Ba2MgAg3Bi4 (P-4m2) (pair: Ag Mg) was studied in PET-MAD, in a cluster expansion on structures that the potential relaxed and DFT didn't, where its ordering energy from an MLIP-based cluster expansion equals 17 meV atom⁻¹.